r2SCAN+rVV10 gives a Si atom (bonded to H and 3 Cl, and to O of the surface) of intact adsorbed SiHCl3 on bare MgO(100) (coverage 0.71 per nm²) (remark: a bond of the surface opens) a bonded Si–H distance of 1.47 Å, a shortest Si–Cl bond of 2.11 Å, a d_max(Si–Cl) of 2.29 Å, a length of the Si-O bond to the substrate of 1.66 Å and a height above the topmost non-hydrogen atom of the adsorbate-free surface of 2.3 Å.
r2SCAN+rVV10 predicts that a Si atom (in SiH2; bonded to 2 H, and to 2 O of the surface) of the adsorbed product of the step O-H* + O-SiH2Cl* → (O)2SiH2* + HCl (earlier: SiH2Cl2 binds at O-H and loses Cl as HCl) on (OH + H)/Si(100)-(2×1) (one pair per dimer, all OH on one side of the row) (surface coverage 0.85 nm⁻²) (remark: the surface is metastable, as it has a lower form; the product may have lower forms) has a bonded Si–H distance of 1.48 Å, a length of the shortest bond from silicon to surface oxygen of 1.64 Å, a maximum Si–O bond distance to the substrate of 1.65 Å and a height above the topmost non-hydrogen atom of the adsorbate-free surface of 0.8 Å.
r2SCAN+rVV10 gives a surface Si atom (bonded to H and 3 N; 0.5 Å above the adsorbate-free surface's top heavy atom) beside reacted SiH4 (split into SiH3 (on N) and H (on Si)) on bare (10-10) β-Si3N4 (surface coverage 0.76 nm⁻²) (remark: other products may be lower) a bonded Si–H distance of 1.47 Å, a shortest Si–N bond of 1.71 Å and a d_max(Si–N) of 1.74 Å.